{"formula": "SnSb4Se7", "sg": "P-3m1", "xc": "hybrid DFT (HSE06)", "calculated minimum direct band gap [eV]": 0.31, "calculated band gap with SOC [eV]": 0.20, "calculated direct gap E_g,dir with spin-orbit coupling included [eV]": 0.20}
{"formula": "C15H13Cl2NOS", "sg": "P-1, no. 2", "xc": "r2SCAN+rVV10", "calculated minimum direct band gap [eV]": 1.83}
{"formula": "C6H15NO4", "sg": "C2, no. 5", "xc": "r2SCAN+rVV10", "calculated minimum direct band gap [eV]": 4.94}
{"formula": "CsZr2(AsO4)3", "sg": "R-3c, no. 167", "xc": "hybrid DFT (HSE06)", "calculated minimum direct band gap [eV]": 6.62, "calculated band gap with SOC [eV]": 6.61}
{"formula": "C5H4ClNO2", "sg": "P21/c, no. 14", "xc": "hybrid DFT (HSE06)", "calculated minimum direct band gap [eV]": 3.78, "calculated band gap with SOC [eV]": 3.71}
{"formula": "Mo2O3(PO4)2", "sg": "P21/m, no. 11", "xc": "DFT (r2SCAN)", "calculated minimum direct band gap [eV]": 2.10}
{"formula": "marcasite-type iron diselenide", "xc": "hybrid DFT (HSE06)", "calculated minimum direct band gap [eV]": 2.20, "calculated band gap with SOC [eV]": 1.57, "measured": "band gap 0.9 eV"}
{"formula": "C16H24AgKN4O12", "sg": "I4/m", "xc": "r2SCAN+rVV10", "calculated minimum direct band gap [eV]": 2.21}
{"formula": "AgCu2PS4", "sg": "Pmn21", "xc": "hybrid DFT (HSE06)", "calculated minimum direct band gap [eV]": 2.60, "calculated band gap with SOC [eV]": 2.43}
{"formula": "K3Ca2IrO6", "sg": "C2/m, no. 12", "xc": "hybrid DFT (HSE06)", "calculated minimum direct band gap [eV]": 1.75}
{"formula": "K2CuIBr6", "sg": "I4/mmm, no. 139", "xc": "hybrid DFT (HSE06)", "calculated minimum direct band gap [eV]": 0.67, "calculated band gap with SOC [eV]": 0.42, "calculated direct gap E_g,dir with spin-orbit coupling included [eV]": 0.53}
{"formula": "AgGa5Se8", "sg": "C2", "xc": "hybrid DFT (HSE06)", "calculated minimum direct band gap [eV]": 1.24, "calculated band gap with SOC [eV]": 1.20}